HfNbC₂ (#129) (m/n superlattice, m = 2, n = 2) was studied in DFT-PBEsol, where its density of states within about 0.4 eV of the Fermi level equals 0.305 states/eV per atom, its shear modulus (Hill average) equals 208.6 GPa, its Young's modulus (Hill average) equals 502.0 GPa, its Poisson's ratio (Hill average) equals 0.203, its longitudinal speed of sound in a polycrystal equals 7.276 km/s and its transverse speed of sound in a polycrystal equals 4.440 km/s.
Within revPBE, WC-type tantalum mononitride is found to have a density of states within about 0.4 eV of the Fermi level of 0.052 states/eV per atom.
HfTiN₂ (#123) was studied in DFT-r2SCAN, where its density of states within about 0.4 eV of the Fermi level equals 0.391 states/eV per atom.
TaNb₃C₄ (#221) was studied in DFT-PBE (remark: doubtful), where its density of states within about 0.4 eV of the Fermi level equals 0.353 states/eV per atom.